{"formula": "the reaction 6 AlH3(N(CH3)3)(g) + 2 WOF4(g) → W(s) + WO2F2(g) + 6 AlF(g) + 6 N(CH3)3(g) + 9 H2(g)", "xc": "CCSD(T) with measured sublimation enthalpies", "reaction enthalpy at 298 K [eV]": 3.81}
{"formula": "reaction Ni(dmap)2(g) + 2 SiH4(g) → Ni(s) + 2 SiH3OCH(CH2N(CH3)2)(CH3)(g) + H2(g)", "case": "dmap: 1-dimethylamino-2-propoxide", "xc": "ωB97M-V with measured sublimation enthalpies", "remark": "this method missed its lab check", "reaction enthalpy at 298 K [eV]": -2.42}
{"formula": "reaction Rh(CH2CHCHCH2)Cp(g) + 9 HCOOH(g) → Rh(s) + 18 CO(g) + 29/2 H2(g)", "xc": "CCSD(T) with measured sublimation enthalpies", "reaction enthalpy at 298 K [eV]": 11.65}
{"formula": "reaction Ru(dmpd)2(g) + 3 HCHO(g) → Ru(s) + 2 CH3CCH(g) + 4 C2H2(g) + 3 CO(g) + 6 H2(g)", "case": "dmpd: 2,4-dimethylpentadienyl", "xc": "ωB97M-V with measured sublimation enthalpies", "remark": "this method missed its lab check", "reaction enthalpy at 298 K [eV]": 11.97}
{"formula": "reaction Co(iPr-dad)2(g) + 2 SiH4(g) → CoSi2(s) + 6 C2H4(g) + 4 HCN(g) + 6 H2(g)", "case": "iPr-dad: 1,4-diisopropyl-1,4-diazabutadiene", "xc": "ωB97M(2) with measured sublimation enthalpies and rev-vdW-DF2's formation energy of the solid", "remark": "the same calculation in ωB97M-V missed its lab check", "reaction enthalpy at 298 K [eV]": 7.43}
{"formula": "reaction MoCp2Cl2(g) + 10/3 O3(g) → Mo(s) + Cl2(g) + 10 CO(g) + 5 H2(g)", "xc": "ωB97M(2) with measured sublimation enthalpies", "remark": "the same calculation in ωB97M-V missed its lab check", "reaction enthalpy at 298 K [eV]": -16.78}
{"formula": "reaction Sc(acac)3(g) + SiH2Cl2(g) → ScSi(s) + 9/4 CH3C(O)CHCCH2(g) + 15/4 CO(g) + 15/4 H2(g) + 2 HCl(g)", "case": "acac: acetylacetonate", "xc": "ωB97M(2) with measured sublimation enthalpies and rev-vdW-DF2's formation energy of the solid", "remark": "the same calculation in ωB97M-V missed its lab check", "reaction enthalpy at 298 K [eV]": 14.40}